r²SCAN with independent particles and r²SCAN0's gap predicts that YHfF7 (space group P21) (gap: own, wavelength: 589, thickness: 500) has a polarization-dependent absorption edge shift of 0.23 eV, an α(589 nm) of 0.00 per μm, a maximum theoretical power conversion efficiency (PCE) of a solar absorber layer 500 nm thick of 0.0 %, an ion-clamped dielectric constant within the independent-particle approximation (IPA) of 2.07 and an Abbe's number of 114.9. r²SCAN+rVV10 with independent particles and HSE06's gap predicts that Ag$_{3}$TaTe$_{2}$Se$_{2}$ (space group Cmm2, orthorhombic) has a polarization-dependent absorption edge shift of 0.20 eV, an ion-clamped dielectric constant within the independent-particle approximation (IPA) of 6.75, a maximum theoretical power conversion efficiency (PCE) of a solar absorber layer 500 nm thick of 9.2 % and an α(589 nm) of 0.00 per μm. r²SCAN with independent particles and HSE06's gap predicts that Pr$_{2}$O$_{2}$Te (space group I4/mmm, tetragonal) (gap: HSE06, wavelength: 589, thickness: 500) has a polarization-dependent absorption edge shift of 0.53 eV, an α(589 nm) of 0.00 per μm, a maximum theoretical power conversion efficiency (PCE) of a solar absorber layer 500 nm thick of 3.8 % and an ion-clamped dielectric constant within the independent-particle approximation (IPA) of 6.13. r²SCAN with independent particles and HSE06's gap predicts that Sr3GeO (space group Pnma) has a polarization-dependent absorption edge shift of 0.06 eV, an ion-clamped dielectric constant within the independent-particle approximation (IPA) of 11.14, a maximum theoretical power conversion efficiency (PCE) of a solar absorber layer 500 nm thick of 24.0 % and an α(589 nm) of 26.38 per μm. r²SCAN with independent particles and r²SCANh's gap gives Tb$_{4}$O$_{4}$S$_{3}$ (space group Amm2, orthorhombic) (gap: own, wavelength: 589, thickness: 500) a polarization-dependent absorption edge shift of 0.58 eV, an α(589 nm) of 0.00 per μm, a maximum theoretical power conversion efficiency (PCE) of a solar absorber layer 500 nm thick of 0.5 %, an ion-clamped dielectric constant within the independent-particle approximation (IPA) of 5.34 and an Abbe's number of 15.4. r²SCAN+U with independent particles and r²SCAN+U's gap predicts that Sc$_{7}$V$_{9}$O$_{24}$ (space group P1, triclinic) has a polarization-dependent absorption edge shift of 0.32 eV, an ion-clamped dielectric constant within the independent-particle approximation (IPA) of 5.25, an α(589 nm) of 3.88 per μm and a maximum theoretical power conversion efficiency (PCE) of a solar absorber layer 30 nm thick of 4.55 %. r²SCAN with independent particles and HSEsol's gap gives half-Heusler ZrPtSn (gap: own, wavelength: 2000, thickness: 500) a polarization-dependent absorption edge shift of 0.00 eV, an α(2000 nm) of 0.00 per μm, a maximum theoretical power conversion efficiency (PCE) of a solar absorber layer 500 nm thick of 10.2 % and an ion-clamped dielectric constant within the independent-particle approximation (IPA) of 14.61. r²SCAN+U with independent particles and HSE06's gap predicts that Cu$_{3}$ZnV$_{4}$O$_{14}$ (space group P1, triclinic) (gap: HSE06, wavelength: 589, thickness: 500) has a polarization-dependent absorption edge shift of 0.09 eV, an α(589 nm) of 0.00 per μm, a maximum theoretical power conversion efficiency (PCE) of a solar absorber layer 500 nm thick of 0.7 %, an ion-clamped dielectric constant within the independent-particle approximation (IPA) of 4.24 and an Abbe's number of 18.5. r²SCAN with independent particles and HSE06's gap predicts that Ba$_{3}$SeO$_{6}$ (space group R$\bar{3}$, rhombohedral) (gap: HSE06, wavelength: 198, thickness: 500) has a polarization-dependent absorption edge shift of 0.02 eV, an α(198 nm) of 25.93 per μm, a maximum theoretical power conversion efficiency (PCE) of a solar absorber layer 500 nm thick of 0.0 %, an ion-clamped dielectric constant within the independent-particle approximation (IPA) of 3.72 and an Abbe's number of 43.2. r²SCAN with independent particles and HSE06's gap gives Ca$_{2}$TmNbO$_{6}$ (space group Imm2, orthorhombic) (gap: HSE06, wavelength: 193, thickness: 500) a polarization-dependent absorption edge shift of 0.14 eV, an α(193 nm) of 70.77 per μm, a maximum theoretical power conversion efficiency (PCE) of a solar absorber layer 500 nm thick of 0.0 %, an ion-clamped dielectric constant within the independent-particle approximation (IPA) of 3.84 and an Abbe's number of 32.6. r²SCAN with independent particles and HSE06's gap gives LuMoO$_{4}$ (space group C2/c, monoclinic) a polarization-dependent absorption edge shift of 0.33 eV, an ion-clamped dielectric constant within the independent-particle approximation (IPA) of 5.08, a maximum theoretical power conversion efficiency (PCE) of a solar absorber layer 500 nm thick of 18.0 % and an α(589 nm) of 1.42 per μm. r²SCAN with independent particles and r²SCANh's gap gives Li$_{2}$Ta$_{4}$O$_{11}$ (space group R$\bar{3}$c, rhombohedral) (gap: own, wavelength: 589, thickness: 500) a polarization-dependent absorption edge shift of 0.00 eV, an α(589 nm) of 0.00 per μm, a maximum theoretical power conversion efficiency (PCE) of a solar absorber layer 500 nm thick of 0.0 %, an ion-clamped dielectric constant within the independent-particle approximation (IPA) of 4.39 and an Abbe's number of 27.2.